With SCAN, we obtain for Ir6YLuB2C2 in P-6m2, No. 187 (remark: doubtful: it includes the strain energy of another functional's geometry) an energy relative to the composition-weighted average of LuYIr6B4 and LuYIr6C4 in their P6/mmm forms of -8.972 meV atom⁻¹.